Simulation summary

Within r2SCAN+U, monoclinic Cu3VO5 (P2/m) is found to have a magnetic moment per atom of 0.00 μ_B/atom. orthorhombic MnAuSi2 (Pmmn) was studied in r2SCAN, where its magnetic moment per atom equals 0.00 μ_B/atom. tetragonal ScRu2Si2 (I4/mmm) was studied in r2SCAN, where its magnetic moment per atom equals 0.00 μ_B/atom. orthorhombic CuCoF3 (Pmma) was studied in r2SCAN+U, where its magnetic moment per atom equals 0.00 μ_B/atom. tetragonal Fe2AsN (P4/mmm) was studied in r2SCAN, where its magnetic moment per atom equals 0.00 μ_B/atom. Within r2SCAN, SrMnTiN3 (C2/m) is found to have a magnetic moment per atom of 0.00 μ_B/atom. monoclinic CuHgF7 (P21) was studied in SCAN, where its magnetic moment per atom equals 0.00 μ_B/atom. Within r2SCAN, Cu3RuO5 (P4/nmm) is found to have a magnetic moment per atom of 0.00 μ_B/atom. Within r2SCAN, ZnTaN2 (P63mc) (remark: the magnetic order is undecided) is found to have a magnetic moment per atom of 0.18 μ_B/atom. orthorhombic TiAlAs2 (Pnnm) was studied in r2SCAN+rVV10 (remark: the magnetic order is undecided), where its magnetic moment per atom equals 0.02 μ_B/atom. Within r2SCAN, tetragonal SrW5Ge3 (P4/mmm) is found to have a magnetic moment per atom of 0.00 μ_B/atom. Within r2SCAN+U, Ni2IrO5 (P-1) (remark: the magnetic order is undecided) is found to have a magnetic moment per atom of 0.12 μ_B/atom.